TaMo$_2$N$_3$ (tantalum molybdenum nitride) in R32, rhombohedral by PET-MAD-S 1.6 (machine-learned potential) → lowest zone-center optical phonon frequency (negative if imaginary) 168.1 1/cm
ordered Sn$_{1.5}$Si$_{0.5}$C in P1, triclinic, pressurized to 5 GPa by rMS-RPBEl → calculated energy band gap 0.00 eV
EuHgGe (europium mercury germanide) in Imm2, orthorhombic by PBE+U → net magnetic moment μ 2.38 μ_B/atom
C4H9Cl2F3O3PSSb in P21/c by rVV10 → m$_e$* 2.44 m₀
intermetallic VFe$_2$Ni$_3$ in P4/mmm, tetragonal, +2.4% biaxial strain in (001), no Poisson relaxation by DFT (PBEsol) (remark: doubtful) → E$_{strain}$ 16.59 meV/atom
Li$_{10}$SiP$_2$S$_{12}$ in P4$_2$mc, tetragonal by DFT (PBEsol) → m$_e$* 0.54 m₀
TiVO$_4$ (titanium vanadium oxide) in I$\bar{4}$m2, tetragonal by sX-LDA → net magnetic moment μ 0.17 μ_B/atom
BeAs$_2$ (beryllium arsenide) in C2/c, monoclinic, (001)-plane biaxial strain: -1.6% by DFT (PBEsol) (remark: doubtful: the gap is so narrow that the bands may be inverted) → hole effective mass m$_h$* harmonically averaged over directions 0.170 m₀
W2V2S5Te3 in Pm, -2.25% biaxial strain in the (100) plane, other dimensions held by PBEsol+DMFT → calculated energy band gap 0.00 eV
intermetallic Pt$_4$Ni$_3$Ga in I4/mmm, tetragonal by DFT (PBEsol) → cell parameter a 3.844 Å, length of lattice vector c 14.27 Å, ρ 16.16 g/cm³, mean NN distance 2.607 Å
Ti$_3$C$_2$N in Immm, orthorhombic by DFT-LDA → calculated energy band gap 0.00 eV
Li$_2$NiO$_2$ (lithium nickel oxide) in P$\bar{3}$m1, trigonal, spin-parallel state by r2SCAN meta-GGA → maximum spin magnetic moment on a single atom 1.606 Bohr magnetons